Simulation summary

When CaZnSn [F-43m, no. 216] is calculated with DFT (PBEsol), the heat of formation is -0.49 eV/atom.

We ran HSE06 hybrid DFT on the WTiO4 (001) surface [P2_1, no. 4] (15.2 Å thick film) and found that its calculated energy band gap is 0.66 eV.

We ran HSE06 hybrid DFT on the (110) surface of MgPd5Ag4 [P4/mmm] (6.7 Å film) (remark: doubtful: the cells may differ in a second way, such as a distortion that only some of them made, so their differences needn't come from the stated change) and found that its E_vac − E_F is 4.65 eV.

When the Sc2CrH6 (111) surface [Fm-3m, no. 225] (3.7 Å thick film) is calculated with PBEsol+DMFT, the maximum PM-phase persistent d-shell moment is 0.060 μ_B and the largest unscreened (instantaneous) d-shell local moment is 1.639 μ_B.